With transition-state theory on ωB97M-V//r2SCAN+rVV10, we obtain for the reaction O-H* + MoO2Cl2 → O-MoO2Cl* + HCl at a full inhibitor layer of methanesulfonic acid (bound by MeSO3H + OH* → CH3SO3* + H2O; 3.6 per nm²) on amorphous Al2O3 with 7.2 OH per nm² (1.11 nm² cell, gas at 10 Pa) (remark: not checked against measurements; one patch of a glass that a learned potential made; the slab has a lower form; with estimated vibrations) a log10(k/s⁻¹) from the adsorbed state at 400 °C of -2.0.
Calculations on the reaction O-H* + Hf(MeCp)2Me2 → O-Hf(MeCp)2Me* + CH4 (Hf(MeCp)2Me2 = dimethylbis(methylcyclopentadienyl)hafnium) at a full inhibitor layer of aniline (bound by aniline + OH* → C6H6N* + H2O; 4.2 per nm²), less one molecule per cell, on amorphous HfO2 film surface with an areal OH density of 6.7/nm² (lateral cell area 1.19 nm², under 10 Pa of gas) with transition-state theory on ωB97M-V//r2SCAN+rVV10 (remark: not checked against measurements; a surface atom is drawn up, over an unknown barrier; an unconfirmed saddle; one patch of a glass that a learned potential made; with estimated vibrations) yield a log10(k/s⁻¹) from the adsorbed state at 250 °C of -9.5.
Calculations on the reaction N-H* + Hf(NMe2)4 → N-Hf(NMe2)3* + HNMe2 (Hf(NMe2)4 = tetrakis(dimethylamido)hafnium) at a full inhibitor layer of pivalic acid (bound by tBuCOOH + NH2* → C5H9O2* + NH3; 3.4 per nm²) on amorphous Si3N4 with surface densities of 4.3 NH2 and 4.3 NH per nm² (lateral cell area 1.16 nm², under 10 Pa of gas) with transition-state theory on ωB97M-V//r2SCAN+rVV10 (remark: not checked against measurements; from a constrained structure, not a true saddle; its edge-sharing tetrahedra may be unusually reactive; one patch of a glass that a learned potential made; the slab has a lower form; with estimated vibrations) yield a log10(k/s⁻¹) from the adsorbed state at 250 °C of -77.3.
Calculations on the reaction [C2H3O2]* + Mo(NtBu)2(NMe2)2 → NMe2* + [C2H3O2]Mo(NtBu)2(NMe2) (Mo(NtBu)2(NMe2)2 = bis(tert-butylimido)bis(dimethylamido)molybdenum) at a full inhibitor layer of acetic acid (bound by AcOH + OH* → C2H3O2* + H2O; 3.4 per nm²) on amorphous SiO2 film surface with an areal OH density of 4.1/nm² (lateral cell area 1.45 nm², under 10 Pa of gas) with transition-state theory on optB88-vdW//r2SCAN+rVV10 (remark: not checked against measurements; from a constrained structure, not a true saddle; one patch of a glass that a learned potential made; the slab has a lower form; with estimated vibrations) yield a log10(k/s⁻¹) from the adsorbed state at 250 °C of -0.4.
Calculations on the reaction Ru(tmm)(CO)3 → Ru(tmm)(CO)2* + CO (Ru(tmm)(CO)3 = tricarbonyl(trimethylenemethane)ruthenium) at a full inhibitor layer of ethanol (bound by EtOH + OH* → C2H5O* + H2O; 4.7 per nm²) on amorphous Ta2O5 with 4.7 OH per nm² (1.27 nm² cell, gas at 10 Pa) with transition-state theory on HSE06-D3(BJ)//r2SCAN+rVV10 (remark: not checked against measurements; a surface atom is drawn up, over an unknown barrier; from a constrained structure, not a true saddle; one patch of a glass that a learned potential made; the slab has a lower form; with estimated vibrations) yield a log10(k/s⁻¹) from the adsorbed state at 250 °C of -23.3.
Calculations on the reaction Hthd → thd* + H* (by O-H scission; Hthd = 2,2,6,6-tetramethyl-3,5-heptanedione (enol)) on bare Ru(0001) (1.57 nm² cell, gas at 10 Pa) with transition-state theory on rev-vdW-DF2//r2SCAN+rVV10 (remark: this method missed its lab check on sticking probabilities; with estimated vibrations) yield a log10(k/s⁻¹) from the adsorbed state at 250 °C of 8.1.
With transition-state theory on rev-vdW-DF2//r2SCAN+rVV10, we obtain for the reaction HfCp(NMe2)3 → Hf(C5H5)(NMe2)2* + NMe2* (HfCp(NMe2)3 = (cyclopentadienyl)tris(dimethylamido)hafnium) at a full inhibitor layer of HCOOH (bound by HCOOH → CHO2* + ½ H2; 7.4 per nm²), less one molecule per cell, on bare W(110) (1.48 nm² cell, gas at 10 Pa) (remark: not checked against measurements; from a constrained structure, not a true saddle; the inhibitors move aside, over an unknown barrier; with estimated vibrations) a log10(k/s⁻¹) from the adsorbed state at 250 °C of -27.4.
Calculations on the reaction [C4H9O3P]H* + MoCl5 → [C4H9O3P]MoCl4* + HCl at a full inhibitor layer of butylphosphonic acid (bound by BuPO3H2 + OH* → PC4H10O3* + H2O; 5.6 per nm²), less one molecule per cell, on Cu2O(100) with 5.6 bridging OH per nm² (a model of copper's native oxide) (1.43 nm² cell, gas at 10 Pa) with transition-state theory on rev-vdW-DF2//r2SCAN+rVV10 (remark: not checked against measurements; from a constrained structure, not a true saddle; its electronic state is in doubt; the adsorbed precursor is ionized, so this holds only at about one per cell; the reference layer relaxed to a lower form; the true top may be higher; with estimated vibrations) yield a log10(k/s⁻¹) from the adsorbed state at 400 °C of -4.4.
Calculations on the reaction MoCl5 → MoCl4* + Cl* at a full inhibitor layer of aniline (bound by aniline + OH* → C6H6N* + H2O; 2.7 per nm²), less one molecule per cell, on amorphous TiO2 with 4.1 OH per nm² (1.46 nm² cell, gas at 10 Pa) with transition-state theory on optB88-vdW//r2SCAN+rVV10 (remark: not checked against measurements; one patch of a glass that a learned potential made; with estimated vibrations) yield a log10(k/s⁻¹) from the adsorbed state at 400 °C of 5.0.
Calculations on the reaction O-H* + Hf(NMe2)4 → O-Hf(NMe2)3* + HNMe2 (Hf(NMe2)4 = tetrakis(dimethylamido)hafnium) at a full inhibitor layer of butanethiol (bound by BuSH + OH* → C4H9S* + H2O; 3.0 per nm²) on hydroxylated monoclinic ZrO2(-111), with 4.5 bridging OH per nm² (1.33 nm² cell, gas at 10 Pa) with transition-state theory on rev-vdW-DF2//r2SCAN+rVV10 (remark: not checked against measurements; with estimated vibrations) yield a log10(k/s⁻¹) from the adsorbed state at 250 °C of -7.5.
With transition-state theory on rev-vdW-DF2//r2SCAN+rVV10, we obtain for the reaction [C2H5O]* + Mo(NtBu)2(NMe2)2 → NMe2* + [C2H5O]Mo(NtBu)2(NMe2) (Mo(NtBu)2(NMe2)2 = bis(tert-butylimido)bis(dimethylamido)molybdenum) at a full inhibitor layer of ethanol (bound by EtOH → C2H5O* + ½ H2; 5.9 per nm²), less one molecule per cell, on bare Mo(110) surface (lateral cell area 1.54 nm², under 10 Pa of gas) (remark: not checked against measurements; a lower path may exist; an unconfirmed saddle; the reference layer relaxed to a lower form; with estimated vibrations) a log10(k/s⁻¹) from the adsorbed state at 250 °C of -16.9.